{"formula": "Si: the Si(001) surface with 1 Ge, 1 O, 1 Si and 3 H added, structure c1d3f7", "xc": "r2SCAN", "energy from the start [eV]": -4.53}
{"formula": "GaN: GaN with 2 C and 1 Si added, and 1 Ga and 1 N removed, in charge state +2, structure 7e5a46", "xc": "PBEsol", "energy from the start [eV]": -1.32}
{"formula": "TiN: the TiN(001) surface with 1 Cl and 2 O added, and 1 N removed, structure d2a8b9", "xc": "PBEsol", "energy from the start [eV]": -6.16}
{"formula": "ZrO2: monoclinic ZrO2 with 3 O removed, in charge state +1, structure c5dd57", "xc": "r2SCAN", "energy from the start [eV]": -0.41}